| formula | symmetry | system | functional | remark | result |
|---|---|---|---|---|---|
| Au2AgZn4 | R-3m | (0001) surface, 6.9 Å film | GAM | doubtful | work function Φ 4.07 eV |
| delafossite ScCuO2 | R-3m | point defect Nb_Sc, on 1 of 7 sublattice sites | DFT-r2SCAN | - | ΔE_sub 4.38 eV |
| ScPtSn | - | film, in (110) orientation,, roughly 9 Å in thickness, outermost Pt sites occupied by Au | DFT (LDA) | - | near-Fermi-level density of states (DOS, window half-width ≈ 0.2 eV) 0.891 states/eV per atom |
| Te(001) surface | Pm-3m | 13.0 Å slab | mBEEF | - | near-Fermi-level density of states (DOS, window half-width ≈ 0.2 eV) 0.524 states/eV per atom |
| KTlCl4 | I41/a | - | DFT (LDA) | - | calculated band-gap energy 2.10 eV |
| ZrSnSe4 | Imm2 | - | r2SCAN+rVV10 | - | cell parameter a 3.801 Å; lattice constant b 5.611 Å; lattice parameter c 14.91 Å; density 5.492 g/cm³; average nearest-neighbor distance 2.592 Å; average interlayer distance d 7.453 Å |
| PdZrWSe6 | - | 2D sheet | DFT-HSE06 | doubtful | work function Φ 5.72 eV |
| KNa3H4S4 | P1 | - | DFT-r2SCAN | - | median optical transition energy 8.288 eV |
| SeO2 | P212121 | point defect Cl_O (1-fold site), on 1 of 16 sublattice sites | BEEF-vdW | - | total spin moment m_s of the cell 1 Bohr magnetons; maximum local spin moment 0.388 Bohr magnetons |
| HfTi2VO8 | Immm | (001) surface, 9.9 Å film | DFT-HSE06 | - | ionization potential (IP) 7.39 eV |
| Sr2LaTaO6 | P21/c | point defect Ta_La (q = 0), simulation box of 40 atoms | r2SCAN+D3(BJ)-ATM | doubtful: the moment doesn't fit the electron count, so bands are partly filled on this k-mesh | calculated widest DOS gap near the Fermi level E_F 3.304 eV; calculated HOMO-LUMO gap 0.000 eV |
| CoCu5Sn6 | R-3 | - | DFT-r2SCAN | - | near-Fermi-level density of states (DOS, window half-width ≈ 0.4 eV) 0.429 states/eV per atom |
| MnFe3CoNi(110) surface | P4mm | 6.9 Å slab | DFT-r2SCAN | - | near-Fermi-level density of states (DOS, window half-width ≈ 0.2 eV) 0.754 states/eV per atom; spin polarisation near the Fermi level -53.08 %; maximum local spin moment 3.829 Bohr magnetons |
| Pt2PdAu9 | P4/mmm | - | DFT-r2SCAN | - | cell parameter a 4.097 Å; lattice parameter c 12.05 Å |
| Sr6TiMnSn2O14 | Amm2 | - | DFT-r2SCAN | - | net magnetization 0.12 Bohr magnetons per atom |
| MgCdSSe | P3m1 | point defect H_i (q = 0), simulation box of 48 atoms | DFT-HSE06 | - | calculated widest DOS gap near the Fermi level E_F 1.814 eV; calculated HOMO-LUMO gap 0.000 eV |
| TaNbO5 | P2/m | point defect S_O (site 4 of 6), on 1 of 20 sublattice sites | DFT-r2SCAN | - | cell parameter a 6.328 Å; lattice constant b 3.790 Å; lattice parameter c 7.438 Å; mean distance between the dopant and its 3 nearest neighbours 2.451 Å; volume change per atom 3.370 % |
| Mg3Ru3Ga2B | P-62m | point defect Mg_Ru (q = 0), simulation box of 27 atoms | optB88-vdW | - | near-Fermi-level density of states (DOS, window half-width ≈ 0.4 eV) 0.390 states/eV per atom |
| IrRhNi2 | I-4m2 | - | SevenNet-0 (machine-learned potential) | - | elastic stiffness constant C44 105.5 GPa; Poisson's ratio ν_H in the Hill approximation 0.401; polycrystalline longitudinal sound velocity 5.149 km/s; speed of sound (shear waves, polycrystal) 2.098 km/s; Θ_D (elastic) 303.1 K |
| HfNbMnCo | F-43m | - | DFT-PBEsol | - | Θ_D (elastic) 343.5 K |
| Sc5Cu4Al | - | (101) film, about 13 Å thick ({510} on the underlying cubic axes), with Ag for the outermost Cu | GAM | - | near-Fermi-level density of states (DOS, window half-width ≈ 0.2 eV) 1.011 states/eV per atom; spin polarisation near the Fermi level 2.63 %; maximum local spin moment 0.164 Bohr magnetons |
| Sc2HfRu3 | P-3m1 | point defect Cu_Ru (next to 1 Hf and 7 Sc), on 1 of 18 sublattice sites | BEEF-vdW | - | near-Fermi-level density of states (DOS, window half-width ≈ 0.4 eV) 0.558 states/eV per atom |
| SrCaGaSi | Amm2 | point defect Vac_Sr (q = 0), 28-atom supercell, elemental reference states | DFT-PBEsol | - | ΔE_f 2.81 eV |
| honeycomb layered Na3SbCo2O6(010) surface | - | 9.1 Å slab | HISS | - | calculated band-gap energy 4.10 eV |